According to r2SCAN+rVV10 with HSE06 band edges, orthorhombic La2TiO5 (001) with a cubic ZnSe (110) overlayer has a ΔEv (ZnSe relative to La2TiO5) of 1.85 eV and a ΔEc (ZnSe relative to La2TiO5) of -0.908 eV. At the r2SCAN with HSE06 band edges level, the C49-TiSi2/SiGe (100) interface shows an Ec − EF at the interface of 0.648 eV and an EF − Ev at the interface of 0.387 eV. According to r2SCAN+rVV10 with HSE06 band edges, InSe (0001) (P-6m2) with a trigonal Li2CeP2 (0001) overlayer has a ΔEv (Li2CeP2 relative to InSe) of 1.20 eV and a ΔEc (Li2CeP2 relative to InSe) of 1.53 eV. According to HSE06 + spin-orbit coupling, Zn0.75Mg0.25Se/ZnSe on ZnSe(001) has a ΔEc (ZnSe relative to Zn0.75Mg0.25Se) of -0.0308 eV, a ΔEv (Zn0.75Mg0.25Se relative to ZnSe) of -0.189 eV, a calculated band gap Eg of Zn0.75Mg0.25Se of 2.54 eV and a calculated band gap Eg of ZnSe of 2.32 eV. According to r2SCAN+rVV10 with HSE06 band edges, a 3C-Ag (100) contact on orthorhombic SrZnO2 (100), coincidence cell 4 (remark: this method failed a lab check: a barrier's change between two metals on one substrate) has an Ec − EF at the interface of 2.66 eV and an EF − Ev at the interface of 1.20 eV. According to r2SCAN+rVV10 with HSE06 band edges, 1L-HfS2/1L-HfSe2 (remark: this method failed a lab check: barrier for holes) has a ΔEv (HfSe2 relative to HfS2) of 0.994 eV. According to r2SCAN+rVV10 with HSE06 band edges, a NaCl-type TbAs (100) contact on cubic Ge (100) (remark: this method failed a lab check: a barrier's change between two metals on one substrate; 4f levels left out) has an Ec − EF at the interface of 0.643 eV and an EF − Ev at the interface of 0.0284 eV. In the lab, Cu on ZnS shows a Schottky barrier for electrons of 1.75 eV (300 K, n-type). At the r2SCAN+rVV10 with HSE06 band edges level, a fcc Cu (111) contact on cubic ZnS (110), coincidence cell 3 (remark: this method failed a lab check: a barrier's change between two metals on one substrate) shows an Ec − EF at the interface of 1.38 eV and an EF − Ev at the interface of 2.02 eV. At the r2SCAN+rVV10 level, a 1T-TaSe2 contact to PtS2 monolayer shows a rigid work of separation of 0.334 J m⁻², an interfacial separation d_int of 3.04 angstrom, a contact work function of 4.83 eV and a shift of the vacuum level caused by the 2D overlayer of 0.248 eV. At the r2SCAN+rVV10 level, a film of fcc Co (111) on cubic LaNi2 (111) shows a d_min (film–substrate) of 2.51 angstrom and a junction contact potential of 1.57 eV. At the HSE06 + spin-orbit coupling level, the AlP0.25As0.75–Ge heterointerface grown on AlP0.25As0.75(110) shows a ΔEv (AlP0.25As0.75 relative to Ge) of -1.40 eV, a calculated band gap Eg of AlP0.25As0.75 of 2.00 eV and a calculated band gap Eg of Ge of 0.668 eV. At the r2SCAN+rVV10 level, a film of 3C-Ag (100) on tetragonal AgGaS2 (101) (remark: this method failed a lab check: work of separation) shows a work of separation of 1.23 J m⁻².